Calculated properties

## HfZr3NbN5 in #8, carbon replacing nitrogen (C_N) (site 5 of 5), 1/15 substitution
HISS results
electronic density of states near the Fermi level (within about 0.4 eV): 0.260 states/eV per atom

## Pt7Sn in #225, neutral platinum vacancy defect (Vac_Pt) (next to 12 Pt), 32-atom simulation cell
r2SCAN+SOC results
electronic density of states near the Fermi level (within about 0.4 eV): 0.928 states/eV per atom

## Hf2Ir in #140, silver replacing iridium (Ag_Ir), doped with 12.5% silver
PBEsol results
electronic density of states near the Fermi level (within about 0.4 eV): 1.040 states/eV per atom

## Y2Rh5P2 in #123, neutral yttrium vacancy defect (Vac_Y) (16-fold site), 36-atom simulation cell
HSE06 results
electronic density of states near the Fermi level (within about 0.4 eV): 0.408 states/eV per atom

## CuIn2Bi2 in #15, magnesium replacing indium (Mg_In), 1/12 substitution
SOGGA results
electronic density of states near the Fermi level (within about 0.4 eV): 0.390 states/eV per atom

## Ti4MoWSe2Te10 in #8
HSE06 results
electronic density of states near the Fermi level (within about 0.4 eV): 0.495 states/eV per atom

## TiNiP in #62, platinum replacing nickel (Pt_Ni), 1/8 substitution
HSE06 results
electronic density of states near the Fermi level (within about 0.4 eV): 0.412 states/eV per atom

## CaPdRuGe2 in #119
PBEsol results
electronic density of states near the Fermi level (within about 0.4 eV): 0.408 states/eV per atom

## Ta4Ga2N in Pbam, neutral N vacancy, 28-atom cell
HISS results
electronic density of states near the Fermi level (within about 0.4 eV): 0.337 states/eV per atom

## ZrNiSi in #62
AM05 results
remark: doubtful: the average over energy may be far from the value at the Fermi level itself, and can even change the other way
electronic density of states near the Fermi level (within about 0.4 eV): 0.490 states/eV per atom

## Mg5Ag5Zn2 in #12
r²SCAN results
electronic density of states near the Fermi level (within about 0.4 eV): 0.278 states/eV per atom

## La3ZnO6 in Cmc21, Al substituting for Zn, 1 in 4
PBEsol results
electronic density of states near the Fermi level (within about 0.4 eV): 0.795 states/eV per atom

## Sc2AgAl2 in #127, neutral silver on the scandium site (Ag_Sc), 30-atom simulation cell
HSE06 results
electronic density of states near the Fermi level (within about 0.4 eV): 0.505 states/eV per atom

## ZrGeSSe3 in P1
LDA results
electronic density of states near the Fermi level (within about 0.4 eV): 0.222 states/eV per atom

## ScAuAl in P-62c, Ag substituting for Au (next to 6 Al and 3 Sc), 1 in 12
r²SCAN results
remark: doubtful: it relaxed to a cell whose proportions differ from the given one's by over 8%
electronic density of states near the Fermi level (within about 0.4 eV): 0.429 states/eV per atom

## Ta2NbAg6 in #166
vdW-DF-C09 results
electronic density of states near the Fermi level (within about 0.4 eV): 0.397 states/eV per atom